DFT results

Calculations on the etch step (*O)SiF3 + HF(g) + MeOH(g) → *OH + CH3OH(g) + SiF4(g) (HF breaking the last Si-O back bond, with MeOH as the proton's relay; once the site has reacted with 2 HF) on α-cristobalite SiO2(101) with 4.9 single silanols per nm² (1.63 nm² cell) with rev-vdW-DF2//r2SCAN+rVV10 (remark: not checked against measurements) yield an energy of co-adsorption of both molecules prior to reaction (exothermic negative) of -1.26 eV, an energy of reaction for infinitely separated reactants and products of -0.12 eV, a ΔE_rxn (separated reactants → separated products, best site found) of -0.20 eV, an E(adsorbed products) − E(separated reactants) of -1.19 eV and a total desorption energy of the two gaseous products of 1.07 eV. Calculations on the etch step (*N)2(*NH)SiBr + HF(g) + H2O(g) → (*N)2(*NH)SiF + HBr(g) + H2O(g) (HF replacing Br, with H2O as the proton's relay) on β-Si3N4(0001) with 6.0 NH2 and 6.0 NH per nm² (1.50 nm² cell) with HSE06-D3(BJ)//r2SCAN+rVV10 with a ωB97M-V cluster correction (remark: not checked against measurements; a proton is already shared or passed in the adsorbed state) yield an energy of co-adsorption of both molecules prior to reaction (exothermic negative) of -1.25 eV. With r2SCAN+rVV10, we obtain for the etch step (*Ge)(*GeH)GeF2 + HF(g) + HF(g) → (*Ge)GeF3 + *GeH2 + HF(g) (HF breaking the Ge-Ge chain bond, with a second HF as the proton's relay; once the site has reacted with 1 HF) on (110)-oriented germanium in which every top surface atom carries one H atom (1.36 nm² slab model) (remark: not checked against measurements) an energy of co-adsorption of both molecules prior to reaction (exothermic negative) of -0.90 eV, an energy of reaction for infinitely separated reactants and products of 0.23 eV, a ΔE_rxn (separated reactants → separated products, best site found) of 0.01 eV and an E(adsorbed products) − E(separated reactants) of -0.21 eV.